First-principles data

PBE0-D3(BJ) run on gas-phase reaction SnH3(OEt) → SnH3(OH) + C2H4 (remark: not checked against measurements) finished: enthalpy change of the reaction at 298 K = 67.3 kJ mol⁻¹, entropy of reaction at 298 K and 1 bar = 157 J/(mol K)
transition-state theory on r2SCAN-D4//PBE0-D3(BJ) run on gas-phase reaction Sc(NMe2)3 → ScH(NMe2)2 + MeN=CH2 (remark: not checked against measurements; the saddle lies below the separated products) finished: log10 of the HPL rate constant k∞ in s⁻¹ at 200 °C = -2.8, log10 of the HPL rate constant k∞ in s⁻¹ at 300 °C = 1.0, log10 of the HPL rate constant k∞ in s⁻¹ at 400 °C = 3.7
r2SCAN+rVV10 run on hydroxylated monoclinic ZrO2(-111) facet bearing 4.5 bridging OH groups per square nanometer, reaction Ru(tmm)(CO)3 → Ru(tmm)(CO)2* + CO (Ru(tmm)(CO)3 = tricarbonyl(trimethylenemethane)ruthenium) at a full inhibitor layer of acetylacetone (enol) (bound by Hacac + OH* → C5H7O2* + H2O; 3.0 per nm²), simulation cell cross-section 1.33 nm² (remark: not checked against measurements; from a constrained structure, not a true saddle) finished: energy of the transition state with respect to the separated reactants = 3.55 eV, activation barrier relative to the adsorbed state = 4.03 eV, ΔE‡ shift of the TS level by the inhibitor (inhibited − uninhibited, best site on each) = 2.85 eV
r2SCAN+rVV10 run on clean (0001) surface of ruthenium, NH3 adsorbed on a full inhibitor layer of acetic acid (bound by AcOH → C2H3O2* + ½ H2; 7.6 per nm²), simulation cell cross-section 1.57 nm² (remark: includes a rearrangement of the surface) finished: change in the surface-normal dipole moment per cell on adsorption, positive if its positive end is on the vacuum side = 0.12 e Å, Δφ on adsorption = -0.14 eV, ZPE correction to E_ads = 0.19 eV, ΔS_ads (harmonic, 250 °C, 1 bar) = -175 J/(mol K)